{"formula": "amorphous form of InGaZnO4", "case": "O atom (bonded to 1 In and 2 Ga; 2.93 Å from the defect) at interstitial H (charge +1; as a hydroxyl; nearest metals In at 2.3 Å, Ga at 2.4 Å, In at 2.5 Å, Ga at 2.6 Å and Ga at 2.9 Å)", "xc": "LAK on r2SCAN geometries", "remark": "such values missed their lab check; a learned potential made the glass", "C_Q (e²qQ/h) of ¹⁷O [MHz]": 3.27}